DFT results

Within ωB97M-V/SMD//B3LYP-D4 with no outer waters, [Fe(C5H5N)(H2O)5]3+ (solvent: water) (octahedral, sextet, ligand bound by 1 ring N; ligand, in any protonation state: pyridine) is found to have a ligand ring N–Fe Wiberg bond order of 0.32, a lowest Wiberg index between iron and an aqua ligand of 0.23 and a highest WBI among the Fe–H2O bonds of 0.26.
[Fe(C2H3N3)(H2O)5]2+ in water (octahedral, quintet, ligand bound by 1 ring N, protonated at ring N; ligand, in any protonation state: 1,2,4-triazole) was studied in ωB97M-V/SMD//B3LYP-D4 with no outer waters, where its ligand ring N–Fe Wiberg bond order equals 0.22, its lowest Wiberg index between iron and an aqua ligand equals 0.15 and its highest WBI among the Fe–H2O bonds equals 0.16.
aqueous [Fe(CH3N5)(OH)(H2O)4]²⁺ (octahedral, sextet, ligand bound by 1 ring N, protonated at ring N; ligand, in any protonation state: 5-aminotetrazolate) was studied in ωB97M-V/SMD//B3LYP-D4 with no outer waters, where its ligand ring N–Fe Wiberg bond order equals 0.28, its Wiberg index for the iron–hydroxide bond equals 0.67, its lowest Wiberg index between iron and an aqua ligand equals 0.17 and its highest WBI among the Fe–H2O bonds equals 0.22.
[Fe(C3H4N2)2(H2O)4]3+ (solvent: water) (octahedral, sextet, ligand bound by 2 ring N, protonated at ring N ×2; ligand, in any protonation state: imidazole) was studied in ωB97M-V/SMD//B3LYP-D4 with no outer waters, where its ligand ring N–Fe Wiberg bond order equals 0.34, its lowest Wiberg index between iron and an aqua ligand equals 0.20 and its highest WBI among the Fe–H2O bonds equals 0.24.